First-principles data

r2SCAN + transition-state theory with a kT/h prefactor gives O-vacancy defect near the interface between HfSiO₄ and Si(001) (2.7 Å into the amorphous HfSiO4 from interface 1, the upper (001) face of Si against HfSiO4, total charge +1, reaction: H in the O vacancy → the vacancy + H on a nearby anion) (remark: one path at one site in one model; the products have a lower arrangement; not checked against measurements) a base-10 logarithm of the reverse rate constant (s⁻¹) including zero-point energy at 125 °C of 11.0 and a base-10 logarithm of the reverse rate constant (s⁻¹) including zero-point energy at 400 °C of 12.0. rev-vdW-DF2 predicts that CH₃CH₂CH₂ adsorbed on Al/Cu-terminated η2-CuAl (001) (b < c < a axis convention) (remark: this method missed its lab check) has a formation energy ΔE_f with respect to gaseous CH₄ and H₂ of 1.18 eV. r2SCAN+rVV10//rev-vdW-DF2 gives atomic N on Rh (111) pre-dosed with MeCp at 1.9 nm⁻² (A = 1.57 nm²) (remark: the same calculation in rev-vdW-DF2 missed its lab check on clean surfaces; the slab's lower magnetic state isn't used; the clean surface's cell may differ in width) a ΔΔE_ads vs. clean surface (positive = weaker binding) of 0.02 eV. r2SCAN meta-GGA gives the Ce_Ta defect in anosovite-type tritantalum pentanitride (Wyckoff position 4c, coordinated by 6 N at an average distance of 2.08 Å) (remark: this charge state isn't settled) a nearest-neighbor Ce-N distance (charge state +3) of 2.26 angstrom, an off-centre displacement of the Ce atom at charge +3 of 0.29 angstrom, a nearest-neighbor Ce-N distance (charge state +2) of 2.26 angstrom and an off-centre displacement of the Ce atom at charge +2 of 0.26 angstrom.